First-principles data

migration of the complex of substitutional W and a vacancy on Rh sites along the Σ3 (111) symmetric tilt grain boundary about [1$\bar{1}$0] in CsCl-structured RhAl by RPBE (remark: not checked against measurements) → energy change on moving the defect from bulk RhAl to the boundary (negative if energetically favourable) -0.73 eV